DFT results

crystal, method, volume [Å³/atom]
Heusler Pd2HfAl, DFT-PBEsol, 16.0